Computed values

crystal, space group, system, functional, remark, result
SnRu2Zr, P4/mmm, "neutral Zr-on-Ru antisite (ZrRu), 32-site supercell", r²SCAN, "doubtful: the moment doesn't fit the electron count, so bands are partly filled on this k-mesh", calculated E_LUMO − E_HOMO 0.000 eV
TiCaGeO5, C2/c, "Cl dopant on an O site (ClO) (next to 1 Ge), 1 out of 20", HISS, -, calculated E_LUMO − E_HOMO 2.947 eV; cell spin magnetic moment 1 Bohr magnetons; highest spin magnetic moment among all atomic sites 0.762 Bohr magnetons
alpha-As2Te3, -, "Pb dopant on a Te site (PbTe) (site 3 of 3), 1 out of 18", rVV10, -, calculated E_LUMO − E_HOMO 0.000 eV
Al2PAs, P3m1, "neutral As interstitial, 64-atom cell", TPSSh, -, calculated E_LUMO − E_HOMO 0.000 eV
Ge7S3SeTe3, P1, -, WC, -, calculated E_LUMO − E_HOMO 0.000 eV
V2CaO6, C2/m, "Pb dopant on a vanadium site (Pb(V)), 1 out of 6", LAK, -, calculated E_LUMO − E_HOMO 1.507 eV
In8PAs3Sb4, R3m, "neutral P self-interstitial (P(i)), 48-site supercell", HSE, "doubtful: the k-mesh, or the interpolation on it, may be too coarse", calculated E_LUMO − E_HOMO 0.000 eV
Rb5CoTeO2, P4/mmm, -, DD-r²SCANH, -, calculated E_LUMO − E_HOMO 2.526 eV; highest spin magnetic moment among all atomic sites 1.900 Bohr magnetons
KMnCl3, P-1, "Fe substituting for Mn, 1 in 6", DD-RSH-CAM, -, calculated E_LUMO − E_HOMO 7.854 eV; cell spin magnetic moment 1 Bohr magnetons; highest spin magnetic moment among all atomic sites 4.597 Bohr magnetons
Cd8SSe3Te4, P3m1, "Cl dopant on a Se site (ClSe) (site 2 of 3), 1 out of 9", HSE, -, calculated E_LUMO − E_HOMO 0.000 eV
Sn3Ge8Si, Cm, "neutral Ge-site vacancy (VGe) (site 8 of 8), 36-site supercell", HSE, -, calculated E_LUMO − E_HOMO 0.000 eV
MgO, -, "vanadium dopant on a Mg site, 1 out of 27", r²SCAN+D3(BJ), -, calculated E_LUMO − E_HOMO 2.190 eV
Nb3NaO8, Pmmn, "Zr dopant on a Nb site (ZrNb) (4-fold site), 1 out of 12", HISS, -, calculated E_LUMO − E_HOMO 2.353 eV; cell spin magnetic moment 1 Bohr magnetons; highest spin magnetic moment among all atomic sites 0.483 Bohr magnetons
GeO2, I4/m, "vanadium dopant on a Ge site, 12.5% V-doped", r²SCAN50, -, calculated E_LUMO − E_HOMO 7.210 eV; cell spin magnetic moment 1 Bohr magnetons; highest spin magnetic moment among all atomic sites 0.873 Bohr magnetons
chalcopyrite CuGaS₂, -, "B substituting for Cu, sublattice concentration 1/8", HSE, -, calculated E_LUMO − E_HOMO 0.000 eV
SnAl2O5, Cmcm, "vanadium dopant on a Sn site, 1 out of 6", r²SCANh, -, calculated E_LUMO − E_HOMO 2.225 eV; cell spin magnetic moment 1 Bohr magnetons; highest spin magnetic moment among all atomic sites 0.844 Bohr magnetons
Al2In4P5As, Pmm2, "Pb dopant on an Al site (PbAl) (site 1 of 2), 1 out of 4", HSE, -, calculated E_LUMO − E_HOMO 0.000 eV
InScLa2O6, P21/c, "Pb dopant on an In site (PbIn), 1 out of 4", GW (G₀W₀@HSE06), -, calculated E_LUMO − E_HOMO 1.611 eV
SrB2PbO6, R-3, "neutral O-site vacancy (VO), 40-site supercell", DD-RSH-CAM, -, calculated E_LUMO − E_HOMO 3.823 eV
ordered InSe0.5S0.5, P63mc, -, rVV10, -, calculated E_LUMO − E_HOMO 0.154 eV
MgYHgTl, F-43m, "neutral Y-on-Mg antisite, 32-atom cell", HSE, -, calculated E_LUMO − E_HOMO 0.000 eV
24R-SiC, -, "Cu dopant on a Si site (CuSi) (site 5 of 8), 12.5% Cu-doped", GGA-PBEsol, -, calculated E_LUMO − E_HOMO 0.000 eV
stannite-type ZnCu2GeS4, -, "Mo dopant on a Cu site (MoCu), 1 out of 10", DFT-LDA, -, calculated E_LUMO − E_HOMO 0.000 eV
Al2Ga3N4P, Cm, "Mg dopant on an Al site (MgAl) (site 1 of 2), 1 out of 6", HSE, -, calculated E_LUMO − E_HOMO 0.000 eV